Simulation summary

ScRuGe (space group P-62m) / r2SCAN / formation energy from the elements -0.85 eV/atom
MnTiN2 (space group P2/c) / r2SCAN / formation energy from the elements -1.20 eV/atom
KNaAl2Te4 (space group P4/mcc) / r2SCAN / formation energy from the elements -0.89 eV/atom
Tl2ReTcS4 (space group P1) / r2SCAN+rVV10 / formation energy from the elements -0.60 eV/atom
Al4Si (space group I4/mmm) / vdW-DF-cx / formation energy from the elements 0.07 eV/atom
Be4Al7CrO16 (space group Pm) / r2SCAN+U / formation energy from the elements -3.22 eV/atom
Sr4BiSbTe (space group I2_12_12_1) / r2SCAN+rVV10 / formation energy from the elements -1.46 eV/atom
Sr2CrVO6 (space group Fm-3m) / r2SCAN+U / formation energy from the elements -2.87 eV/atom
KLa3Sc2Ru4As4O5 (space group P4/mmm) / r2SCAN / formation energy from the elements -2.15 eV/atom
BaSnO2 (space group Cc) / r2SCAN / formation energy from the elements -2.19 eV/atom
CsZnF3 (space group P6_3/mmc) / r2SCAN / formation energy from the elements -2.78 eV/atom
Li3Zr4Ni4In3Sn (space group R3m) / HSE06 / formation energy from the elements -0.53 eV/atom